According to r2SCAN, MgPd4Sn2 (R-3m) has an average QTAIM charge of Mg of 1.61 e, an average QTAIM charge of Pd of -0.68 e and an average QTAIM charge of Sn of 0.55 e.
At the r2SCAN+rVV10 level, copper antimony disulphide (CuSbS2) (Pnma, #62) shows an average QTAIM charge of Cu of 0.49 e, an average QTAIM charge of Sb of 1.26 e and an average QTAIM charge of S of -0.88 e.
At the r2SCAN level, TlBa4SbO8 (Cmmm) shows an average QTAIM charge of Tl of 1.57 e, an average QTAIM charge of Ba of 1.56 e, an average QTAIM charge of Sb of 2.98 e and an average QTAIM charge of O of -1.35 e.
According to r2SCAN, Ca5Ge3 (I4/mcm, #140) has an average QTAIM charge of Ca of 1.32 e and an average QTAIM charge of Ge of -2.20 e.
According to r2SCAN, AlNi4Ge (Pmc21, #26) has an average QTAIM charge of Ni of -0.53 e, an average QTAIM charge of Al of 1.98 e and an average QTAIM charge of Ge of 0.12 e.
According to r2SCAN, RhFeV4 (P4/mmm, #123) has an average QTAIM charge of V of 0.52 e, an average QTAIM charge of Fe of -0.83 e and an average QTAIM charge of Rh of -1.25 e.
At the r2SCAN+U level, Ca2MnO3(PO4) (Cm) shows an average QTAIM charge of Ca of 1.66 e, an average QTAIM charge of Mn of 2.04 e, an average QTAIM charge of P of 3.88 e and an average QTAIM charge of O of -1.32 e.
According to r2SCAN, In3AuPt12 (P4/mmm, #123) has an average QTAIM charge of Pt of -0.30 e, an average QTAIM charge of Au of 0.06 e and an average QTAIM charge of In of 1.16 e.
At the r2SCAN level, GaPtTa (F-43m, #216) shows an average QTAIM charge of Ta of 1.63 e, an average QTAIM charge of Pt of -1.94 e and an average QTAIM charge of Ga of 0.31 e.
According to r2SCAN+rVV10, Bi4ZrScCa2 (P2/m, #10) has an average QTAIM charge of Ca of 1.38 e, an average QTAIM charge of Sc of 1.54 e, an average QTAIM charge of Zr of 1.55 e and an average QTAIM charge of Bi of -1.46 e.
At the r2SCAN level, NbPd5 (Cmmm) shows an average QTAIM charge of Nb of 1.56 e and an average QTAIM charge of Pd of -0.31 e.
According to r2SCAN, AlGa2Pd2Ba (Cmcm, #63) has an average QTAIM charge of Ba of 1.17 e, an average QTAIM charge of Pd of -1.18 e, an average QTAIM charge of Ga of -0.11 e and an average QTAIM charge of Al of 1.42 e.